Simulation summary

| Formula | Space group | System | Method | Remark | Result |
|---|---|---|---|---|---|
| OsNbO4 | Pc | - | r²SCAN | - | formation enthalpy -2.02 eV per atom |
| MgSnSe | P4/nmm | - | r2SCAN+rVV10 | - | V/N 22.8 Å³/atom |
| FeSiO3 | Pbca | - | r2SCAN+U+rVV10 | - | max. atomic moment 3.47 μ_B; saturation magnetic polarisation Js 0.00 T; min(E_non-FM) − EFM -2 meV per magnetic atom |
| BaSnSb2S6 | Pmn21 | - | r²SCAN | - | formation enthalpy -0.72 eV per atom |
| CaBi2SiO6 | Pnma | - | r²SCAN | - | mass per unit volume 6.43 g/cm^3; decomposition energy (negative if stable) 38 meV per atom; cohesive energy (E_coh) 5.09 eV per atom |
| Ca2PtGeP4 | P1 | - | r²SCAN | - | mass per unit volume 4.63 g/cm^3; decomposition energy (negative if stable) 201 meV per atom; cohesive energy (E_coh) 4.16 eV per atom; DOS at EF 0.25 per eV per atom |
| PON | I212121 | (010) facet | r²SCAN | - | surface energy 1.26 J m⁻² |
| Be2SnF8 | Pbam | - | HSE | - | calculated smallest direct gap 7.65 eV |
| MgAl2Se4 | R-3m | - | r²SCAN | - | magnetic moment 0.00 Bohr magnetons per atom |
| GdTi4Fe5 | P4/m | - | r²SCAN | - | magnetic moment 0.26 Bohr magnetons per atom |
| Li2Co2Rh2Ga5 | Pmmn | - | r²SCAN | the magnetic order is undecided | magnetic moment 0.28 Bohr magnetons per atom |
| Mn2SbAs | P-6m2 | double counting: fixed, bands: r2scan, kelvin: 600 | r2SCAN+DMFT at 600 K with a fixed double counting | - | share of the density of states projected onto magnetic ions at the poorer gap edge in dynamical mean-field theory (0 if there is no gap or a wide band sets it) 0.00 %; average long-lived magnetic moment of the Mn atoms from DMFT 3.30 μ_B |